Simulation summary

Compound & Symmetry & experiment & Method & Remark & Result \\
\hline
Zn$_2$Hg$_2$MgTe$_5$ & Imm2, no. 44 & - & MVS & - & hole effective mass m$_h$* harmonically averaged over directions 0.373 m_0 \\
In$_2$SiGeO$_6$ & P31m, no. 157 & - & DFT (PBEsol) & - & hole effective mass m$_h$* harmonically averaged over directions 0.915 m_0; Hill shear modulus 48.41 GPa; polycrystalline Young's modulus (Hill) 127.0 GPa; largest normal-mode wavenumber at the simulation cell's Brillouin-zone center 832.5 cm⁻¹; mixing energy relative to InGeO$_3$ and InSiO$_3$ in the P$\bar{3}$1m structure -12.19 meV per atom; Voigt-Reuss-Hill Poisson ratio ν$_{VRH}$ 0.312 \\
CuAu-ordered CuInS2 & P-4m2 & CuInS2 (roquesite, I-42d): hole mass = 1.3 m_e (Hall effect) & rSCAN & - & hole effective mass m$_h$* harmonically averaged over directions 0.215 m_0 \\
Zn$_2$CdBe$_2$Te$_5$ & R3m, no. 160 & - & r²SCAN+SOC & - & hole effective mass m$_h$* harmonically averaged over directions 0.314 m_0 \\
Al$_2$CdZn$_2$Se$_6$ & P1, no. 1 & - & DFT (PBEsol) & - & hole effective mass m$_h$* harmonically averaged over directions 0.923 m_0; Hill shear modulus 20.62 GPa; polycrystalline Young's modulus (Hill) 52.94 GPa; largest normal-mode wavenumber at the simulation cell's Brillouin-zone center 356.8 cm⁻¹; mixing energy relative to Zn$_3$Al$_2$Se$_6$ and Cd$_3$Al$_2$Se$_6$ in the R3 structure 1.103 meV per atom; Voigt-Reuss-Hill Poisson ratio ν$_{VRH}$ 0.284 \\
Mg$_3$Sr$_5$Ge$_4$ & P$\bar{4}$3m, no. 215 & - & DFT (PBEsol) & doubtful & hole effective mass m$_h$* harmonically averaged over directions 1.377 m_0 \\
Ga$_3$In$_3$Sb$_2$AsP$_3$ & Cm, no. 8 & - & r²SCAN+D3(BJ)-ATM & - & hole effective mass m$_h$* harmonically averaged over directions 0.139 m_0; mixing energy relative to In$_3$Ga$_3$Sb$_2$P$_4$ and In$_3$Ga$_3$Sb$_2$As$_4$ in the Cm structure 0.930 meV per atom \\
Zn$_2$NaK$_3$Se$_4$ & Cm, no. 8 & - & DFT-LDA & - & hole effective mass m$_h$* harmonically averaged over directions 0.715 m_0 \\
AuLaOS & Cmme, no. 67 & - & r2SCAN meta-GGA & - & hole effective mass m$_h$* harmonically averaged over directions 0.338 m_0 \\
CaLi$_2$Si & F$\bar{4}$3m, no. 216 & - & r2SCAN meta-GGA & - & hole effective mass m$_h$* harmonically averaged over directions 0.613 m_0 \\
GaKH$_2$ & Cmcm, no. 63 & - & rSCAN & doubtful & hole effective mass m$_h$* harmonically averaged over directions 0.297 m_0 \\
SrCaBiBr & R3m & - & mBEEF & - & hole effective mass m$_h$* harmonically averaged over directions 0.432 m_0 \\
HgCd$_6$Se$_3$Te$_4$ & R3m, no. 160 & - & r2SCAN meta-GGA & - & hole effective mass m$_h$* harmonically averaged over directions 0.179 m_0 \\
LiGeNO & Pmmn, no. 59 & - & SCAN+rVV10 & doubtful: the cell isn't fully relaxed & hole effective mass m$_h$* harmonically averaged over directions 0.755 m_0 \\
Li2HgSnTeSe3 & Cm & - & r2SCAN meta-GGA & doubtful & hole effective mass m$_h$* harmonically averaged over directions 0.385 m_0 \\
AlIn$_2$Sc$_2$N$_5$ & R$\bar{3}$m, no. 166 & - & optB88-vdW & - & hole effective mass m$_h$* harmonically averaged over directions 0.645 m_0 \\